Simulation summary

When tetragonal SrC2 in I4/mmm is calculated with r2SCAN, the conduction-band effective mass parallel to the ab plane is 0.58 m0 and the electron effective mass along c is 0.36 m0.
When Na4ZnU3N8 in R-3m is calculated with r2SCAN, the conduction-band effective mass parallel to the ab plane is 2.8 m0 and the electron effective mass along c is 7.6 m0.